compound & case & functional & remark & result \\
\hline
Si-C oxidation in Si(OH)F2-CH2SiH3 (SiC or SiCO cluster model) by H2O2, aqueous & microsolvated by 3 additional H2O, c(etchant) = 1 mol/L, oxidation in multiple steps & DLPNO-CCSD(T)/CBS//B3LYP-D4 plus ωB97M-V/SMD solvation & this method missed its lab check & Gibbs free energy of association of the separated reactants into the reactant complex at 25 °C 26.8 kJ/mol; ΔG(INT) vs. separated reactants (adduct, 25 °C) 73.2 kJ/mol; second-transition-state Gibbs free energy relative to the reactant asymptote, C-O forms, Si-C breaks, O-O breaks and H transfer, 25 °C 132.9 kJ/mol; product-complex free energy at 25 °C, referenced to the free reactants -299.9 kJ/mol \\
HF-assisted H2O2 oxidation of the Si–H bond in Si(SiH3)F2-H in water (Si cluster model) & microsolvated by 3 additional waters, 1 M etchant with its components preassociated, oxidation via a stepwise route & DLPNO-CCSD(T)/CBS//B3LYP-D4 plus ωB97M-V/SMD solvation & this method missed its lab check & Gibbs free energy of association of the separated reactants into the reactant complex at 25 °C 26.2 kJ/mol; ΔG(INT) vs. separated reactants (adduct, 25 °C) 49.2 kJ/mol; ΔG(TS2) vs. separated reactants (O–H formation, Si–H and O–O scission, H transfer, 25 °C) 87.3 kJ/mol; product-complex free energy at 25 °C, referenced to the free reactants -457.4 kJ/mol \\
aqueous reaction Si(NH2)(OH)2-NH2 + F⁻ + NH4⁺ (Si–N cleavage, silicon nitride cluster model) & associative mechanism, 3 additional explicit waters, preformed etchant complex at 1 mol/L & LC-ωPBE-D3(BJ)/SMD//B3LYP-D4 & this method missed its lab check & Gibbs free energy of association of the separated reactants into the reactant complex at 25 °C 24.0 kJ/mol; relative Gibbs energy of TS1 (Si-F formation, 25 °C, separated reactants taken as zero) 44.6 kJ/mol; Gibbs free energy at 25 °C of adduct intermediate Int1 referenced to the infinitely separated reactants 33.0 kJ/mol; G(INT2, adduct) − G(separated reactants) at 25 °C -13.4 kJ/mol; TS3 free energy vs. free reactants (Si-N bond rupture, 25 °C) 12.6 kJ/mol; product-complex free energy at 25 °C, referenced to the free reactants -47.6 kJ/mol \\
H2F3⁻-mediated Si–N bond breaking in the Si(NH2)(OH)2-N(SiH3)2 cluster model of silicon nitride in water & 3 additional explicit water molecules, 1 M etchant, associative mechanism & PBE0-D3(BJ)/SMD//B3LYP-D4 & this method missed its lab check & Gibbs free energy of association of the separated reactants into the reactant complex at 25 °C -7.8 kJ/mol; relative Gibbs energy of TS1 (Si-F formation, 25 °C, separated reactants taken as zero) 23.8 kJ/mol; Gibbs free energy at 25 °C of adduct intermediate Int1 referenced to the infinitely separated reactants -22.7 kJ/mol; ΔG‡ of TS2 (Si–F bond making with H transfer, 25 °C) measured from the separated reactants 15.2 kJ/mol; G(INT2, adduct) − G(separated reactants) at 25 °C -11.0 kJ/mol; ΔG(TS3, 2 H transfers) vs. separated reactants at 25 °C 9.3 kJ/mol \\
the aqueous cleavage of the Ge-Ge bond of GeH(GeH3)(OH)-GeH3 (a cluster model of germanium) by HF with H3O⁺ & 3 further explicit waters, etchant at 1 mol/L, its parts already together, associative path & LC-ωPBE-D3(BJ)/SMD//B3LYP-D4 & this method missed its lab check & Gibbs free energy of association of the separated reactants into the reactant complex at 25 °C 5.9 kJ/mol; ΔG_TS1 referenced to the separate reactants (Ge–F bond making and H transfer, T = 25 °C) 11.0 kJ/mol; Gibbs free energy at 25 °C of adduct intermediate Int1 referenced to the infinitely separated reactants 9.1 kJ/mol; ΔG_TS2 (Ge-Ge breaking, T = 25 °C, relative to the free reactants) 156.1 kJ/mol; Gibbs free energy of the second intermediate (bond cleaved, new group on the central atom) relative to the separated reactants at 25 °C 157.7 kJ/mol; product-complex free energy at 25 °C, referenced to the free reactants -2.5 kJ/mol \\
aqueous-phase oxidation of SiH3-H at the Si-H bond by the ClO⁻ anion & microsolvated by 3 additional H2O, c(etchant) = 1 mol/L, oxidation in multiple steps & ωB97M-V/SMD//B3LYP-D4 & this method missed its lab check & Gibbs free energy of association of the separated reactants into the reactant complex at 25 °C 36.8 kJ/mol; ΔG(INT) vs. separated reactants (adduct, 25 °C) 49.7 kJ/mol; relative Gibbs free energy of transition state 2 vs. separated reactants, H–O bond forming, Si–H and O–Cl bonds breaking, at 25 °C 93.8 kJ/mol; product-complex free energy at 25 °C, referenced to the free reactants -377.0 kJ/mol \\
aqueous-phase reaction of HF2⁻ and NH4⁺ with the silicon cluster model SiH(OH)2-SiH3 that breaks the Si–Si bond & associative mechanism, 3 additional explicit waters, preformed etchant complex at 1 mol/L & DLPNO-CCSD(T)/CBS//B3LYP-D4 plus ωB97M-V/SMD solvation & this method missed its lab check & Gibbs free energy of association of the separated reactants into the reactant complex at 25 °C 18.7 kJ/mol; relative Gibbs energy of TS1 (Si-F formation, 25 °C, separated reactants taken as zero) 54.3 kJ/mol; Gibbs free energy at 25 °C of adduct intermediate Int1 referenced to the infinitely separated reactants 45.6 kJ/mol; ΔG_TS2 (Si-Si breaking, T = 25 °C, relative to the free reactants) 66.7 kJ/mol; Gibbs free energy of the second intermediate (bond cleaved, new group on the central atom) relative to the separated reactants at 25 °C 48.2 kJ/mol; product-complex free energy at 25 °C, referenced to the free reactants -116.9 kJ/mol \\
Sn-O bond breaking by H3PO4(aq) in SnO2 modeled as a Sn(OH)3-OSn(OH)3 cluster & 4 additional explicit waters, etchant concentration 1 mol/L, via initial coordination of the entering group to the metal & r²SCAN-D4/SMD//B3LYP-D4 & this method missed its lab check; includes the metal's uptake of water; the metal may hold too few waters; forms with a further bridge, which can be much lower, were left out & Gibbs free energy of association of the separated reactants into the reactant complex at 25 °C -123.0 kJ/mol; relative Gibbs energy of TS1 (Sn-O formation, 25 °C, separated reactants taken as zero) -94.8 kJ/mol; relative Gibbs energy ΔG of the intermediate (bond uncleaved, incoming non-water group bound to the metal, 25 °C, separated reactants as zero) -137.3 kJ/mol; product-complex free energy at 25 °C, referenced to the free reactants -110.9 kJ/mol \\
the aqueous cleavage of the Si-H bond of Si(OSiH3)2(SiH3)-H (a cluster model of silicon's native oxide) by acid hydrolysis with H3O⁺ & 3 further explicit waters, etchant at 1 mol/L, direct path with no adduct & PBE0-D3(BJ)/SMD//B3LYP-D4 & this method missed its lab check; probably too high, as the hydronium must stay beside the bond & Gibbs free energy of association of the separated reactants into the reactant complex at 25 °C 38.8 kJ/mol; Gibbs free energy of activation for Si–O bond formation, Si–H bond cleavage and 3 H transfers at 25 °C relative to the separated reactants 115.3 kJ/mol; product-complex free energy at 25 °C, referenced to the free reactants -39.4 kJ/mol \\
Si-H bond scission in Si(SiH3)F2-H by HF plus H3O⁺ in aqueous solution (model of silicon) & associative mechanism, 3 additional explicit waters, preformed etchant complex at 1 mol/L & DLPNO-CCSD(T)/CBS//B3LYP-D4 plus ωB97M-V/SMD solvation & this method missed its lab check & Gibbs free energy of association of the separated reactants into the reactant complex at 25 °C 34.5 kJ/mol; ΔG(INT) vs. separated reactants (adduct, 25 °C) 44.1 kJ/mol; free energy of the second transition state (Si–H bond breaking and hydrogen transfer) with respect to the isolated reactants at 25 °C 73.6 kJ/mol; product-complex free energy at 25 °C, referenced to the free reactants -85.2 kJ/mol \\
cleavage of the Si–N bond by aqueous H2PO4⁻ in the Si(CH3)2(NH2)-NHSiH3 cluster model of SiCN & 3 additional explicit water molecules, 1 M etchant, associative mechanism & ωB97M-V/C-PCM//B3LYP-D4 & this method missed its lab check & Gibbs free energy of association of the separated reactants into the reactant complex at 25 °C 22.8 kJ/mol; relative Gibbs energy of TS1 (Si-O formation, 25 °C, separated reactants taken as zero) 62.1 kJ/mol; Gibbs free energy at 25 °C of adduct intermediate Int1 referenced to the infinitely separated reactants 8.8 kJ/mol; free energy of the hydrogen-transfer transition state TS2 with respect to the isolated reactants at 25 °C 26.6 kJ/mol; G(INT2, adduct) − G(separated reactants) at 25 °C 12.7 kJ/mol; TS3 free energy vs. free reactants (Si-N bond rupture, 25 °C) 22.4 kJ/mol \\
Ge(GeH3)(OH)2-GeH3 + HF reaction in water (Ge-Ge cleavage, Ge cluster model) & 4 additional explicit water molecules, 1 M etchant, associative mechanism & ωB97M-V/SMD//B3LYP-D4 & this method missed its lab check & Gibbs free energy of association of the separated reactants into the reactant complex at 25 °C 18.8 kJ/mol; Gibbs free energy at 25 °C of adduct intermediate Int1 referenced to the infinitely separated reactants 51.3 kJ/mol; ΔG_TS2 (Ge-Ge breaking, T = 25 °C, relative to the free reactants) 129.5 kJ/mol; Gibbs free energy of the second intermediate (bond cleaved, new group on the central atom) relative to the separated reactants at 25 °C 124.6 kJ/mol; product-complex free energy at 25 °C, referenced to the free reactants -1.9 kJ/mol \\
the aqueous cleavage of the Si-N bond of Si(CH3)(OH)2-NHSiH3 (a cluster model of SiCN) by HF with H3PO4 & 3 further explicit waters, etchant at 1 mol/L, its parts already together, associative path & ωB97M-V/C-PCM//B3LYP-D4 & this method missed its lab check & Gibbs free energy of association of the separated reactants into the reactant complex at 25 °C 16.4 kJ/mol; ΔG_TS1 referenced to the separate reactants (Si–F bond making and H transfer, T = 25 °C) 34.8 kJ/mol; ΔG(INT) vs. separated reactants (adduct, 25 °C) -1.3 kJ/mol; ΔG‡(TS2) with respect to the separated reactants for Si–N bond scission at 25 °C 2.2 kJ/mol; product-complex free energy at 25 °C, referenced to the free reactants -49.6 kJ/mol \\
Si-O bond breaking by HF(aq) in SiO2 modeled as a SiF3-OSi(OH)3 cluster & 2 additional explicit water molecules, 1 M etchant, associative mechanism & DLPNO-CCSD(T)/CBS//B3LYP-D4 plus ωB97M-V/SMD solvation & this method missed its lab check & Gibbs free energy of association of the separated reactants into the reactant complex at 25 °C 23.1 kJ/mol; ΔG_TS1 referenced to the separate reactants (Si–F bond making and H transfer, T = 25 °C) 44.3 kJ/mol; Gibbs free energy at 25 °C of adduct intermediate Int1 referenced to the infinitely separated reactants 15.5 kJ/mol; ΔG‡ of TS2 (Si–O bond making with H transfer, 25 °C) measured from the separated reactants 51.7 kJ/mol; G(INT2, adduct) − G(separated reactants) at 25 °C 21.3 kJ/mol; Gibbs free energy of TS3 (Si-O bond cleavage and H transfer) relative to the separated reactants at 25 °C 40.0 kJ/mol \\
aqueous-phase Si–Ge bond scission by HF + H3O⁺ in the SiGe model cluster SiH2(OH)-GeH3 & associative mechanism, 3 additional explicit waters, preformed etchant complex at 1 mol/L & LC-ωPBE-D3(BJ)/SMD//B3LYP-D4 & this method missed its lab check & Gibbs free energy of association of the separated reactants into the reactant complex at 25 °C 28.4 kJ/mol; ΔG_TS1 referenced to the separate reactants (Si–F bond making and H transfer, T = 25 °C) 74.6 kJ/mol; ΔG(INT) vs. separated reactants (adduct, 25 °C) 75.2 kJ/mol; relative Gibbs energy of TS2 at 25 °C (Si-Ge cleavage and 2 H transfers, separated reactants set to zero) 103.6 kJ/mol; product-complex free energy at 25 °C, referenced to the free reactants -79.5 kJ/mol \\
reaction of the F⁻ ion with SiH(SiH3)(OH)-H (a cluster model of Si) in water that breaks the Si-H bond & 3 additional explicit water molecules, 1 M etchant, associative mechanism & DLPNO-CCSD(T)/CBS//B3LYP-D4 plus ωB97M-V/SMD solvation & this method missed its lab check & Gibbs free energy of association of the separated reactants into the reactant complex at 25 °C 24.1 kJ/mol; ΔG(INT) vs. separated reactants (adduct, 25 °C) 37.8 kJ/mol; TS2 free energy referenced to the infinitely separated reactants (Si–H bond rupture and 2-fold H transfer, 25 °C) 93.5 kJ/mol; product-complex free energy at 25 °C, referenced to the free reactants -45.1 kJ/mol \\